{"compound": "La2GeCl2", "space_group": "R-3m", "method": "revM06", "theoretical direct gap Eg,dir [eV]": 2.163}
{"compound": "CoAg3Cu4", "space_group": "Pmm2", "method": "PET-OMat-S (machine-learned potential)", "remark": "without LO-TO splitting", "ω_max(Γ) [cm⁻¹]": 212}
{"compound": "C3H5ClN2O", "space_group": "P21/c", "method": "HSE06+D3", "theoretical VBM–CBM gap [eV]": 5.79}
{"compound": "Ni2BC", "space_group": "P21/m", "method": "HSE", "remark": "doubtful: it includes the strain energy of another functional's geometry", "energy relative to the ordered Amm2 structure [meV per atom]": 8.821}
{"compound": "CoC4N2H4F2", "space_group": "Cmmm", "method": "PBEsol+DMFT", "remark": "not the ground state", "maximum long-time d-shell magnetic moment in the paramagnetic phase [μ_B]": 2.899, "max. instantaneous d moment [μ_B]": 2.923}
{"compound": "Pd2Co7", "space_group": "P-31m", "method": "PET-OMat-S (machine-learned potential)", "cell volume per atom [A^3/atom]": 12.0}
{"compound": "wurtzite AlAs", "space_group": "P63mc", "system": "+1% uniaxial strain along [0001]", "method": "PBEsol+D3", "effective mass of electrons [mₑ]": 0.29, "measured": "unstrained AlAs (zincblende, F-43m): electron mass 0.35 m_e (300 K)"}
{"compound": "CuAgRu6", "space_group": "C2/m", "method": "SevenNet-0 (machine-learned potential)", "remark": "doubtful: it relaxed to a cell whose proportions differ from the given one's by over 8%", "incompressibility [GPa]": 224}
{"compound": "KO3Br", "space_group": "P21/m", "method": "HSE", "theoretical VBM–CBM gap [eV]": 5.76}
{"compound": "MgCd4Te5", "space_group": "R3m", "method": "GGA-PBEsol", "cell volume per atom [A^3/atom]": 34.1}
{"compound": "AlGa2N2P", "space_group": "Imm2", "system": "+1% biaxial strain in the (010) plane, other dimensions held", "method": "HSE", "theoretical direct gap Eg,dir [eV]": 1.240, "median ħω of optical transitions [eV]": 6.896}
{"compound": "Ni7Sn", "space_group": "Fm-3m", "system": "at 4.5 GPa", "method": "r²SCAN", "total magnetic moment per atom [μ_B/atom]": 0.45}